compound  symmetry  system  theory  remark  result
triclinic CuV3Se6 (copper vanadium selenide)  #2  -  DFT-r2SCAN  -  compression modulus 52 GPa
hexagonal Cr4ZnGaC2 (chromium zinc gallium carbide)  #194  -  DFT-r2SCAN  -  calculated electronic band gap 0.0 eV
orthorhombic CsCuTe4 (cesium copper telluride)  #19  start: r²SCAN  GW (G0W0 from r²SCAN)  -  calculated electronic band gap 0.9 eV
Ba2BiCoO5  Pbcm  -  r²SCAN+U  -  ΔHf -2.1 eV per atom
cubic CrAuAl2 intermetallic  #225  -  DFT-r2SCAN  -  ΔHf -0.2 eV per atom
triclinic CoSbF6  #2  -  r²SCAN+U+rVV10  the magnetic order is undecided  magnetic moment 0.2 μB/atom
hexagonal Bi2PtO6 (bismuth platinum oxide)  #193  -  r²SCAN+rVV10  -  ΔHf -0.7 eV per atom
rhombohedral MgV2S3 (magnesium vanadium sulfide)  #167  -  DFT-r2SCAN  -  atomic volume 16 Å³ per atom
monoclinic La2ScN3 (lanthanum scandium nitride)  #8  -  DFT-r2SCAN  -  magnetic moment 0.0 μB/atom
tetragonal BiGaTiS5 (bismuth gallium titanium sulfide)  #99  -  r²SCAN+rVV10  -  magnetic moment 0.0 μB/atom
TaMnFe3Ge  P63mc  double counting: fixed, kelvin: 600  r²SCAN+DMFT at 600 K with a fixed double counting, paramagnetic  -  DMFT spectral gap in the paramagnetic state 0.0 eV; max. local √⟨m_z²⟩ (DMFT) 3.32 μB
trigonal Ca2MnAlSi2 (calcium manganese aluminum silicide)  #164  -  DFT-r2SCAN  -  ΔHf -0.4 eV per atom